DFT results

Task: estimate the r2SCAN+U result for Ni3Mn(PO4)4 (Pm, monoclinic).
Answer: 44 component of the elastic stiffness tensor in Voigt notation 62.6 GPa, 55 component of the elastic stiffness tensor in Voigt notation 59.0 GPa, 66 component of the elastic stiffness tensor in Voigt notation 49.3 GPa, 15 component of the elastic stiffness tensor in Voigt notation -0.5 GPa, 25 component of the elastic stiffness tensor in Voigt notation -1.0 GPa and 35 component of the elastic stiffness tensor in Voigt notation -6.6 GPa

Task: estimate the r2SCAN+rVV10 result for In(TeO3)F (P21/c).
Answer: 11 component of the elastic stiffness tensor in Voigt notation 83.2 GPa, 12 component of the elastic stiffness tensor in Voigt notation 23.9 GPa, 13 component of the elastic stiffness tensor in Voigt notation 26.1 GPa, 22 component of the elastic stiffness tensor in Voigt notation 114 GPa, 23 component of the elastic stiffness tensor in Voigt notation 15.8 GPa and 33 component of the elastic stiffness tensor in Voigt notation 92.5 GPa

Task: estimate the r2SCAN+rVV10 result for C4H6CuO6 (P21/c, monoclinic).
Answer: 46 component of the elastic stiffness tensor in Voigt notation -7.0 GPa

Task: estimate the r2SCAN result for Fe3Al2Ge3 (P-1, triclinic).
Answer: 44 component of the elastic stiffness tensor in Voigt notation 87.2 GPa, 55 component of the elastic stiffness tensor in Voigt notation 90.3 GPa, 66 component of the elastic stiffness tensor in Voigt notation 87.0 GPa, 14 component of the elastic stiffness tensor in Voigt notation -4.5 GPa, 15 component of the elastic stiffness tensor in Voigt notation 5.9 GPa and 16 component of the elastic stiffness tensor in Voigt notation 2.9 GPa